With r²SCAN+U, we obtain for Cs$_{4}$TlNp$_{3}$O$_{12}$ [I4/mmm, #139] an EFG V$_{zz}$ (Cs) of 8.79 ×10²¹ V/m², a (V$_{xx}$ − V$_{yy}$)/V$_{zz}$ at the Cs site of 0.11, an abs(C$_{Q}$) for Cs of 0.729 MHz, a highest nuclear quadrupole resonance frequency of cesium of 0.156 MHz, an EFG V$_{zz}$ (Tl) of -1.03 ×10²¹ V/m² and a (V$_{xx}$ − V$_{yy}$)/V$_{zz}$ at the Tl site of 0.00.

Calculations on Mn$_{3}$SnC [Pm$\bar{3}$m, #221] with r2SCAN yield an EFG V$_{zz}$ (Mn) of -10.8 ×10²¹ V/m², a (V$_{xx}$ − V$_{yy}$)/V$_{zz}$ at the Mn site of 0.16, an abs(C$_{Q}$) for Mn of 86.1 MHz, a highest nuclear quadrupole resonance frequency of manganese of 25.7 MHz, an EFG V$_{zz}$ (Sn) of 4.84 ×10²¹ V/m² and a (V$_{xx}$ − V$_{yy}$)/V$_{zz}$ at the Sn site of 0.00.

Calculations on BaMg5Zn2 [Immm] with r2SCAN yield an EFG V$_{zz}$ (Ba) of 6.87 ×10²¹ V/m², a (V$_{xx}$ − V$_{yy}$)/V$_{zz}$ at the Ba site of 0.34, an abs(C$_{Q}$) for Ba of 39.2 MHz, a highest nuclear quadrupole resonance frequency of barium of 20.0 MHz, an EFG V$_{zz}$ (Zn) of 1.00 ×10²¹ V/m² and a (V$_{xx}$ − V$_{yy}$)/V$_{zz}$ at the Zn site of 0.14.

With r2SCAN, we obtain for Hf2TaCo2 [Immm] an EFG V$_{zz}$ (Hf) of -8.74 ×10²¹ V/m², a (V$_{xx}$ − V$_{yy}$)/V$_{zz}$ at the Hf site of 0.98, an abs(C$_{Q}$) for Hf of 712 MHz, a highest nuclear quadrupole resonance frequency of hafnium of 137 MHz, an EFG V$_{zz}$ (Ta) of 31.1 ×10²¹ V/m² and a (V$_{xx}$ − V$_{yy}$)/V$_{zz}$ at the Ta site of 0.19.

With r2SCAN, we obtain for Ti2FeNiSb2 [R3m] an EFG V$_{zz}$ (Fe) of 1.54 ×10²¹ V/m², a (V$_{xx}$ − V$_{yy}$)/V$_{zz}$ at the Fe site of 0.00, an EFG V$_{zz}$ (Ni) of -1.04 ×10²¹ V/m², a (V$_{xx}$ − V$_{yy}$)/V$_{zz}$ at the Ni site of 0.00, an abs(C$_{Q}$) for Ni of 4.06 MHz and a highest nuclear quadrupole resonance frequency of nickel of 2.03 MHz.

Calculations on KPdPSe$_{4}$ [I4/mcm, #140] with r²SCAN+rVV10 yield an EFG V$_{zz}$ (K) of 0.83 ×10²¹ V/m², a (V$_{xx}$ − V$_{yy}$)/V$_{zz}$ at the K site of 0.00, an abs(C$_{Q}$) for K of 1.20 MHz, a highest nuclear quadrupole resonance frequency of potassium of 0.602 MHz, an EFG V$_{zz}$ (P) of -1.14 ×10²¹ V/m² and a (V$_{xx}$ − V$_{yy}$)/V$_{zz}$ at the P site of 0.00.

Calculations on Ba2Pt3InSn4 [P-4m2] with r2SCAN yield an EFG V$_{zz}$ (Ba) of -3.99 ×10²¹ V/m², a (V$_{xx}$ − V$_{yy}$)/V$_{zz}$ at the Ba site of 0.89, an abs(C$_{Q}$) for Ba of 22.8 MHz, a highest nuclear quadrupole resonance frequency of barium of 12.8 MHz, an EFG V$_{zz}$ (In) of -10.6 ×10²¹ V/m² and a (V$_{xx}$ − V$_{yy}$)/V$_{zz}$ at the In site of 0.00.

Calculations on CaAuAl [P4/nmm, #129] with r2SCAN yield an EFG V$_{zz}$ (Ca) of 0.29 ×10²¹ V/m², a (V$_{xx}$ − V$_{yy}$)/V$_{zz}$ at the Ca site of 0.00, an abs(C$_{Q}$) for Ca of 0.291 MHz, a highest nuclear quadrupole resonance frequency of calcium of 0.062 MHz, an EFG V$_{zz}$ (Al) of 0.05 ×10²¹ V/m² and a (V$_{xx}$ − V$_{yy}$)/V$_{zz}$ at the Al site of 0.00.

Calculations on Cd$_{3}$BeSe$_{4}$ [P$\bar{4}$3m, #215] with r²SCAN+rVV10 yield an EFG V$_{zz}$ (Cd) of 6.80 ×10²¹ V/m², a (V$_{xx}$ − V$_{yy}$)/V$_{zz}$ at the Cd site of 0.00, an EFG V$_{zz}$ (Be) of 0.00 ×10²¹ V/m², an EFG V$_{zz}$ (Se) of 3.78 ×10²¹ V/m² and a (V$_{xx}$ − V$_{yy}$)/V$_{zz}$ at the Se site of 0.00.

Calculations on Cs$_{2}$FeTiS$_{4}$ [Fddd, #70] with r²SCAN+rVV10 yield an EFG V$_{zz}$ (Ti) of -2.76 ×10²¹ V/m², a (V$_{xx}$ − V$_{yy}$)/V$_{zz}$ at the Ti site of 0.47, an abs(C$_{Q}$) for Ti of 16.5 MHz, a highest nuclear quadrupole resonance frequency of titanium of 3.45 MHz, an EFG V$_{zz}$ (S) of 2.39 ×10²¹ V/m² and a (V$_{xx}$ − V$_{yy}$)/V$_{zz}$ at the S site of 0.71.

Calculations on C$_{8}$H$_{8}$I$_{2}$NO$_{2}$Rh [P$\bar{1}$, #2] with r²SCAN+rVV10 yield an EFG V$_{zz}$ (N) of -2.15 ×10²¹ V/m², a (V$_{xx}$ − V$_{yy}$)/V$_{zz}$ at the N site of 0.07, an abs(C$_{Q}$) for N of 1.06 MHz, a highest nuclear quadrupole resonance frequency of nitrogen of 0.815 MHz, an EFG V$_{zz}$ (Rh) of -0.79 ×10²¹ V/m² and a (V$_{xx}$ − V$_{yy}$)/V$_{zz}$ at the Rh site of 0.26.

Calculations on Li$_{4}$Ca$_{3}$Mn$_{2}$N$_{6}$ [C2/m, #12] with r2SCAN yield an EFG V$_{zz}$ (Li) of 0.163 ×10²¹ V/m², a (V$_{xx}$ − V$_{yy}$)/V$_{zz}$ at the Li site of 0.81, an abs(C$_{Q}$) for Li of 0.158 MHz, a highest nuclear quadrupole resonance frequency of lithium of 0.087 MHz, an EFG V$_{zz}$ (Mn) of 5.81 ×10²¹ V/m² and a (V$_{xx}$ − V$_{yy}$)/V$_{zz}$ at the Mn site of 0.59.

With r²SCAN+U, we obtain for K$_{2}$MoO$_{2}$(PO$_{4}$) [Fmm2, #42] an EFG V$_{zz}$ (K) of -3.48 ×10²¹ V/m², a (V$_{xx}$ − V$_{yy}$)/V$_{zz}$ at the K site of 0.56, an abs(C$_{Q}$) for K of 5.08 MHz, a highest nuclear quadrupole resonance frequency of potassium of 2.67 MHz, an EFG V$_{zz}$ (Mo) of -10.5 ×10²¹ V/m² and a (V$_{xx}$ − V$_{yy}$)/V$_{zz}$ at the Mo site of 0.31.

Calculations on WNi$_{4}$P$_{16}$ [C2/c, #15] with r2SCAN yield an EFG V$_{zz}$ (W) of -6.60 ×10²¹ V/m² and a (V$_{xx}$ − V$_{yy}$)/V$_{zz}$ at the W site of 0.38.

With r2SCAN, we obtain for ScTiAg [P4/nmm, #129] an EFG V$_{zz}$ (Sc) of 0.73 ×10²¹ V/m², a (V$_{xx}$ − V$_{yy}$)/V$_{zz}$ at the Sc site of 0.18, an abs(C$_{Q}$) for Sc of 3.86 MHz, a highest nuclear quadrupole resonance frequency of scandium of 0.824 MHz, an EFG V$_{zz}$ (Ti) of 3.65 ×10²¹ V/m² and a (V$_{xx}$ − V$_{yy}$)/V$_{zz}$ at the Ti site of 0.02.

Calculations on NaMgFeF$_{6}$ [P321, #150] with r²SCAN+U yield an EFG V$_{zz}$ (Na) of -0.25 ×10²¹ V/m², a (V$_{xx}$ − V$_{yy}$)/V$_{zz}$ at the Na site of 0.20, an abs(C$_{Q}$) for Na of 0.618 MHz, a highest nuclear quadrupole resonance frequency of sodium of 0.311 MHz, an EFG V$_{zz}$ (Mg) of -0.28 ×10²¹ V/m² and a (V$_{xx}$ − V$_{yy}$)/V$_{zz}$ at the Mg site of 0.12.

Calculations on TiIrGa [P$\bar{6}$2m, #189] with r2SCAN yield an EFG V$_{zz}$ (Ti) of -1.93 ×10²¹ V/m², a (V$_{xx}$ − V$_{yy}$)/V$_{zz}$ at the Ti site of 0.44, an abs(C$_{Q}$) for Ti of 11.6 MHz, a highest nuclear quadrupole resonance frequency of titanium of 2.43 MHz, an EFG V$_{zz}$ (Ga) of 8.00 ×10²¹ V/m² and a (V$_{xx}$ − V$_{yy}$)/V$_{zz}$ at the Ga site of 0.10.

With r²SCAN+rVV10, we obtain for RbTlSnSe$_{3}$ [C2/m, #12] an EFG V$_{zz}$ (Rb) of 2.66 ×10²¹ V/m², a (V$_{xx}$ − V$_{yy}$)/V$_{zz}$ at the Rb site of 0.08, an abs(C$_{Q}$) for Rb of 8.57 MHz, a highest nuclear quadrupole resonance frequency of rubidium of 4.29 MHz, an EFG V$_{zz}$ (Tl) of -10.3 ×10²¹ V/m² and a (V$_{xx}$ − V$_{yy}$)/V$_{zz}$ at the Tl site of 0.71.

With r²SCAN+rVV10, we obtain for Ca$_{2}$SnBr$_{6}$ [R$\bar{3}$m, #166] an EFG V$_{zz}$ (Ca) of 0.85 ×10²¹ V/m², a (V$_{xx}$ − V$_{yy}$)/V$_{zz}$ at the Ca site of 0.00, an abs(C$_{Q}$) for Ca of 0.841 MHz, a highest nuclear quadrupole resonance frequency of calcium of 0.180 MHz, an EFG V$_{zz}$ (Sn) of 1.43 ×10²¹ V/m² and a (V$_{xx}$ − V$_{yy}$)/V$_{zz}$ at the Sn site of 0.00.

Calculations on ScNb3Ru4 [Pmmm] with r2SCAN yield an EFG V$_{zz}$ (Sc) of -1.03 ×10²¹ V/m², a (V$_{xx}$ − V$_{yy}$)/V$_{zz}$ at the Sc site of 0.57, an abs(C$_{Q}$) for Sc of 5.49 MHz and a highest nuclear quadrupole resonance frequency of scandium of 1.14 MHz.

Calculations on CrO4Ru [I41md] with r²SCAN+U yield an EFG V$_{zz}$ (Cr) of 1.17 ×10²¹ V/m², a (V$_{xx}$ − V$_{yy}$)/V$_{zz}$ at the Cr site of 0.25, an abs(C$_{Q}$) for Cr of 4.23 MHz, a highest nuclear quadrupole resonance frequency of chromium of 2.13 MHz, an EFG V$_{zz}$ (Ru) of 2.98 ×10²¹ V/m² and a (V$_{xx}$ − V$_{yy}$)/V$_{zz}$ at the Ru site of 0.32.

With r2SCAN, we obtain for La$_{5}$IrSi$_{2}$ [Pnma, #62] an EFG V$_{zz}$ (Si) of 1.24 ×10²¹ V/m² and a (V$_{xx}$ − V$_{yy}$)/V$_{zz}$ at the Si site of 0.94.

Calculations on Na2BaPbSb2 [Pmc21] with r²SCAN+rVV10 yield an EFG V$_{zz}$ (Ba) of 6.40 ×10²¹ V/m², a (V$_{xx}$ − V$_{yy}$)/V$_{zz}$ at the Ba site of 0.50, an abs(C$_{Q}$) for Ba of 36.5 MHz, a highest nuclear quadrupole resonance frequency of barium of 19.0 MHz, an EFG V$_{zz}$ (Pb) of 8.45 ×10²¹ V/m² and a (V$_{xx}$ − V$_{yy}$)/V$_{zz}$ at the Pb site of 0.61.

With r²SCAN+rVV10, we obtain for Fr2CuMnS4 [Fddd] an EFG V$_{zz}$ (Fr) of 14.9 ×10²¹ V/m², a (V$_{xx}$ − V$_{yy}$)/V$_{zz}$ at the Fr site of 0.86, an EFG V$_{zz}$ (Cu) of -0.45 ×10²¹ V/m², a (V$_{xx}$ − V$_{yy}$)/V$_{zz}$ at the Cu site of 0.09, an abs(C$_{Q}$) for Cu of 2.37 MHz and a highest nuclear quadrupole resonance frequency of copper of 1.19 MHz.

Calculations on CsKGeTe$_{3}$ [P$\bar{1}$, #2] with r²SCAN+rVV10 yield an EFG V$_{zz}$ (Cs) of 5.60 ×10²¹ V/m², a (V$_{xx}$ − V$_{yy}$)/V$_{zz}$ at the Cs site of 0.22, an abs(C$_{Q}$) for Cs of 0.464 MHz, a highest nuclear quadrupole resonance frequency of cesium of 0.099 MHz, an EFG V$_{zz}$ (K) of -0.44 ×10²¹ V/m² and a (V$_{xx}$ − V$_{yy}$)/V$_{zz}$ at the K site of 0.88.

With r2SCAN, we obtain for Sr2Pd6AsTe [Pmmn] an EFG V$_{zz}$ (Sr) of 0.49 ×10²¹ V/m², a (V$_{xx}$ − V$_{yy}$)/V$_{zz}$ at the Sr site of 0.23, an abs(C$_{Q}$) for Sr of 3.64 MHz, a highest nuclear quadrupole resonance frequency of strontium of 0.604 MHz, an EFG V$_{zz}$ (As) of -2.99 ×10²¹ V/m² and a (V$_{xx}$ − V$_{yy}$)/V$_{zz}$ at the As site of 0.90.

With r2SCAN, we obtain for Na$_{2}$Ag$_{2}$ThS$_{4}$ [C2/m, #12] an EFG V$_{zz}$ (Th) of 18.1 ×10²¹ V/m², a (V$_{xx}$ − V$_{yy}$)/V$_{zz}$ at the Th site of 0.12, an abs(C$_{Q}$) for Th of 1362 MHz and a highest nuclear quadrupole resonance frequency of thorium of 408 MHz.

Calculations on Y$_{3}$S$_{2}$ [R$\bar{3}$c, #167] with r2SCAN yield an EFG V$_{zz}$ (Y) of 3.64 ×10²¹ V/m², a (V$_{xx}$ − V$_{yy}$)/V$_{zz}$ at the Y site of 0.79, an EFG V$_{zz}$ (S) of -1.40 ×10²¹ V/m², a (V$_{xx}$ − V$_{yy}$)/V$_{zz}$ at the S site of 0.00, an abs(C$_{Q}$) for S of 2.35 MHz and a highest nuclear quadrupole resonance frequency of sulfur of 1.18 MHz.

Calculations on LiTl$_{3}$Ga$_{2}$I$_{6}$ [C2/m, #12] with r²SCAN+rVV10 yield an EFG V$_{zz}$ (Li) of 0.025 ×10²¹ V/m², a (V$_{xx}$ − V$_{yy}$)/V$_{zz}$ at the Li site of 0.19, an abs(C$_{Q}$) for Li of 0.024 MHz, a highest nuclear quadrupole resonance frequency of lithium of 0.012 MHz, an EFG V$_{zz}$ (Ga) of 0.45 ×10²¹ V/m² and a (V$_{xx}$ − V$_{yy}$)/V$_{zz}$ at the Ga site of 0.50.

With r2SCAN, we obtain for Y3Ru2Si4 [C2/m] an EFG V$_{zz}$ (Ru) of 4.83 ×10²¹ V/m², a (V$_{xx}$ − V$_{yy}$)/V$_{zz}$ at the Ru site of 0.49, an abs(C$_{Q}$) for Ru of 53.7 MHz and a highest nuclear quadrupole resonance frequency of ruthenium of 15.4 MHz.

With r2SCAN, we obtain for Y$_{2}$Cu$_{4}$GaAl$_{3}$ [P$\bar{4}$m2, #115] an EFG V$_{zz}$ (Y) of 3.04 ×10²¹ V/m², a (V$_{xx}$ − V$_{yy}$)/V$_{zz}$ at the Y site of 0.40, an EFG V$_{zz}$ (Ga) of -1.95 ×10²¹ V/m², a (V$_{xx}$ − V$_{yy}$)/V$_{zz}$ at the Ga site of 0.00, an abs(C$_{Q}$) for Ga of 8.06 MHz and a highest nuclear quadrupole resonance frequency of gallium of 4.03 MHz.

Calculations on TbMgCo$_{4}$ [F$\bar{4}$3m, #216] with r2SCAN yield an EFG V$_{zz}$ (Tb) of 0.00 ×10²¹ V/m², an EFG V$_{zz}$ (Mg) of 0.00 ×10²¹ V/m², an EFG V$_{zz}$ (Co) of -2.25 ×10²¹ V/m², a (V$_{xx}$ − V$_{yy}$)/V$_{zz}$ at the Co site of 0.00, an abs(C$_{Q}$) for Co of 22.8 MHz and a highest nuclear quadrupole resonance frequency of cobalt of 4.89 MHz.